Simulation summary

According to r2SCAN, an O atom (bonded to 1 In and 2 Ga; 3.66 Å from the defect) at an O vacancy holding two H (charge 0; as two H on metals; the missing O was bonded to 1 In and 2 Ga; nearest metals In at 1.9 Å, Ga at 2.0 Å, Ga at 2.5 Å, Ga at 3.2 Å and Ga at 3.6 Å) in amorphous phase of In-Ga-Zn-O with 2:3:1 cation stoichiometry (remark: such values missed their lab check; a learned potential made the glass; includes a lasting rearrangement of the glass) has a C_Q(¹⁷O) of 4.77 MHz and a ηQ of 0.59.
At the HSE06 on r2SCAN geometries level, an O atom (bonded to 2 Ga and 2 Zn; to 2 Ga and 1 Zn without the defect; 3.11 Å from the defect) at interstitial H (charge +1; as a hydroxyl; nearest metals Zn at 2.2 Å, Zn at 2.5 Å, Ga at 2.7 Å, Zn at 2.7 Å and Ga at 2.8 Å) in amorphous Ga-Zn oxide (Ga:Zn = 1:1) (remark: such values missed their lab check; a learned potential made the glass; includes a lasting rearrangement of the glass) shows a C_Q(¹⁷O) of 4.27 MHz.
At the HSE06 on r2SCAN geometries level, an O atom (bonded to 3 Ga; 2.31 Å from the defect) at an O vacancy holding two H (charge 0; as two H on metals; the missing O was bonded to 2 Ga; nearest metals Ga at 1.7 Å, Ga at 1.9 Å, Ga at 2.6 Å, In at 3.4 Å and In at 3.5 Å) in amorphous In-Ga oxide (In:Ga = 1:2) (remark: such values missed their lab check; a learned potential made the glass; includes a lasting rearrangement of the glass) shows a C_Q(¹⁷O) of 4.83 MHz.
At the r2SCAN level, an O atom (bonded to 3 Ga; 3.46 Å from the defect) (the lower in coupling of 2 such) at interstitial H (charge +1; as a hydroxyl; nearest metals Ga at 2.4 Å, Ga at 2.4 Å, Ga at 2.5 Å, Ga at 2.5 Å and Ga at 2.6 Å) in glassy Ga2O3 (remark: such values missed their lab check; a learned potential made the glass) shows a C_Q(¹⁷O) of 4.98 MHz and a ηQ of 0.34.
At the LAK on r2SCAN geometries level, an O atom (bonded to 1 In and 2 Ga at 1.85 to 2.12 Å) in amorphous indium gallium oxide with an atomic In:Ga ratio of 1:5 (defect-free, quenched sample 7) (remark: such values missed their lab check; a learned potential made the glass) shows a C_Q(¹⁷O) of 5.34 MHz.
According to r2SCAN, an O atom (bonded to 1 In and 2 Ga; 3.67 Å from the defect) at interstitial H (charge -1; as H on metal; nearest metals In at 1.9 Å, In at 2.3 Å, Ga at 3.0 Å, Ga at 3.1 Å and In at 3.2 Å) in amorphous indium gallium oxide with an atomic In:Ga ratio of 2:1 (remark: such values missed their lab check; a learned potential made the glass; usually not the lowest form at this charge) has a C_Q(¹⁷O) of 5.18 MHz and a ηQ of 0.32.
At the HSE06 on r2SCAN geometries level, an O atom (bonded to 2 In and 1 Zn; 3.86 Å from the defect) at interstitial H (charge -1; as a hydroxyl; nearest metals In at 2.4 Å, In at 2.7 Å, In at 2.8 Å, In at 2.8 Å and Zn at 3.2 Å) in amorphous indium zinc oxide with an atomic In:Zn ratio of 5:1 (remark: such values missed their lab check; a learned potential made the glass; it may ionize in a larger cell; metals trap two of the electrons, and in HSE06 such forms are almost never as stable as charge +1; includes a lasting rearrangement of the glass) shows a C_Q(¹⁷O) of 2.49 MHz.